Simulation summary

Compound	Symmetry	Method	Result
Ba(SeH)I	C2/m	r2SCAN+rVV10	quadrupole coupling size (H) 0.125 MHz; highest NQR line (H) 0.095 MHz; field gradient Vzz (Se) 37.3 ×10²¹ V/m²; field gradient's asymmetry (Se) 0.10; field gradient Vzz (I) -3.60 ×10²¹ V/m²; field gradient's asymmetry (I) 0.91
intermetallic Sr$_2$NiPdGa$_4$	Amm2	r2SCAN	quadrupole coupling size (Pd) 129 MHz; highest NQR line (Pd) 38.6 MHz
rubidium sodium barium antimonide Rb$_2$Na$_2$BaSb$_2$	R-3m	r2SCAN+rVV10	quadrupole coupling size (Na) 2.42 MHz; highest NQR line (Na) 1.21 MHz; field gradient Vzz (Ba) 4.71 ×10²¹ V/m²; field gradient's asymmetry (Ba) 0.00; quadrupole coupling size (Ba) 26.9 MHz; highest NQR line (Ba) 13.4 MHz
intermetallic Nb$_2$V$_2$W$_3$	C2/m	r2SCAN	quadrupole coupling size (V) 1.23 MHz; highest NQR line (V) 0.251 MHz
hafnium vanadium silicide HfVSi	Pnma	r2SCAN	quadrupole coupling size (V) 2.93 MHz; highest NQR line (V) 0.595 MHz; field gradient Vzz (Si) -0.99 ×10²¹ V/m²; field gradient's asymmetry (Si) 0.44
Ni$_2$AsS$_2$	P6$_3$/mmc	r2SCAN+rVV10	quadrupole coupling size (As) 86.7 MHz; highest NQR line (As) 43.3 MHz; field gradient Vzz (S) -0.14 ×10²¹ V/m²; field gradient's asymmetry (S) 0.00; quadrupole coupling size (S) 0.228 MHz; highest NQR line (S) 0.114 MHz
intermetallic Sc$_2$RuCu$_2$	I4/mmm	r2SCAN	quadrupole coupling size (Ru) 39.8 MHz; highest NQR line (Ru) 11.9 MHz; field gradient Vzz (Cu) 0.41 ×10²¹ V/m²; field gradient's asymmetry (Cu) 0.00; quadrupole coupling size (Cu) 2.17 MHz; highest NQR line (Cu) 1.09 MHz
zinc beryllium selenide ZnBeSe$_2$	Pmn2$_1$	r2SCAN	quadrupole coupling size (Be) 0.065 MHz; highest NQR line (Be) 0.033 MHz